Simulation summary

compound	space group	method	bare plasma frequency ω_pl [eV]	√⟨v_F²⟩ [×10⁵ m/s]	ρλ [×10⁻¹⁶ Ω m²]	minimum unscreened plasma frequency [eV]	largest principal plasma frequency [eV]	resistivity × MFP along the best axis [×10⁻¹⁶ Ω m²]
scandium nickel aluminum nitride (ScNiAlN)	P4/nmm	r2SCAN	4.21	4.94	14.3	3.48	4.53	12.2